First-principles data

Task: estimate the r2SCAN + Boltzmann transport with a constant mean free path result for orthorhombic Ca<sub>2</sub>MgPt<sub>2</sub> (Immm) (r²SCAN geometry, a < b < c setting) (remark: this method missed its lab check; a component's sign depends on the scattering that is assumed; the bands' parts of the mean Hall coefficient nearly cancel, so unequal scattering could change even its sign).
Answer: ordinary Hall effect (OHE) coefficient in a weak a-axis magnetic field at 295 K (negative for electrons) 0.187 ×10⁻¹⁰ m³/C, ordinary Hall coefficient for B ∥ b and ω<sub>cτ</sub> ≪ 1 at 295 K (R<sub>H</sub> < 0 for electrons) -1.32 ×10⁻¹⁰ m³/C, low-field ordinary Hall coefficient R<sub>H</sub> at 295 K for B ∥ c -0.535 ×10⁻¹⁰ m³/C and direction-averaged ordinary low-field Hall coefficient R<sub>H</sub> at 295 K (negative for electrons) -0.556 ×10⁻¹⁰ m³/C

Q: What does r2SCAN + Boltzmann transport with a constant relaxation time give for CrB-type NbB (at the r2SCAN equilibrium geometry, lattice constants ordered c < a < b) (remark: this method missed its lab check on Hall coefficients for a constant mean free path)?
A: The ordinary Hall effect (OHE) coefficient in a weak a-axis magnetic field at 295 K (negative for electrons) is -4.76 ×10⁻¹⁰ m³/C, the ordinary Hall coefficient for B ∥ b and ω<sub>cτ</sub> ≪ 1 at 295 K (R<sub>H</sub> < 0 for electrons) is -4.21 ×10⁻¹⁰ m³/C, the low-field ordinary Hall coefficient R<sub>H</sub> at 295 K for B ∥ c is -8.71 ×10⁻¹⁰ m³/C and the direction-averaged ordinary low-field Hall coefficient R<sub>H</sub> at 295 K (negative for electrons) is -5.89 ×10⁻¹⁰ m³/C.

Task: estimate the LAK + Boltzmann transport with a constant relaxation time result for orthorhombic Y<sub>3</sub>Pt<sub>2</sub>Ga<sub>9</sub> (Immm) (r²SCAN geometry, a < b < c setting) (remark: the same calculation in r2SCAN missed its lab check on Hall coefficients for a constant mean free path; a component's sign depends on the scattering that is assumed; so anisotropic that a polycrystal's value can lie far from the mean).
Answer: ordinary Hall effect (OHE) coefficient in a weak a-axis magnetic field at 295 K (negative for electrons) 1.61 ×10⁻¹⁰ m³/C, ordinary Hall coefficient for B ∥ b and ω<sub>cτ</sub> ≪ 1 at 295 K (R<sub>H</sub> < 0 for electrons) 2.00 ×10⁻¹⁰ m³/C, low-field ordinary Hall coefficient R<sub>H</sub> at 295 K for B ∥ c 0.764 ×10⁻¹⁰ m³/C and direction-averaged ordinary low-field Hall coefficient R<sub>H</sub> at 295 K (negative for electrons) 1.46 ×10⁻¹⁰ m³/C

Q: What does HSE06 + Boltzmann transport with a constant mean free path give for cubic MoAl<sub>12</sub> (Im-3) (crystal structure from r2SCAN) (remark: the same calculation in r2SCAN missed its lab check)?
A: The ordinary R<sub>H</sub> (295 K, B → 0) is -5.84 ×10⁻¹⁰ m³/C.

Task: estimate the LAK + Boltzmann transport with a constant mean free path result for tetragonal LaRuGe<sub>3</sub> (I4mm) (crystal structure from r2SCAN) (remark: the same calculation in r2SCAN missed its lab check).
Answer: ordinary Hall effect (OHE) coefficient in a weak a-axis magnetic field at 295 K (negative for electrons) -0.025 ×10⁻¹⁰ m³/C, low-field ordinary Hall coefficient R<sub>H</sub> at 295 K for B ∥ c 1.62 ×10⁻¹⁰ m³/C and direction-averaged ordinary low-field Hall coefficient R<sub>H</sub> at 295 K (negative for electrons) 0.522 ×10⁻¹⁰ m³/C